Q: What does HSE06 hybrid DFT give for A15 Cr₃Rh (space group #223) (applied [110]–[001] shear of +1.5%)?
A: The computed band-gap energy is 0.00 eV.
In experiments on unstrained Cr3Rh (A15, Pm-3n), the band gap is 0 eV (a metal, no gap).

Task: estimate the HISS result for rhombohedral PtCu₆ (space group #148).
Answer: volume 12.5 Å³ per atom